| crystal | symmetry | system | functional | result |
|---|---|---|---|---|
| GeSb2Se4 | R3m | freestanding sheet, 1L | HSE | calculated electronic band gap 0.4 eV |
| norsethite MgBaC2O6 | R-3m | (11-20) slab, 7.5 Å thick film | r²SCAN | conduction band minimum below the vacuum level 2.3 eV |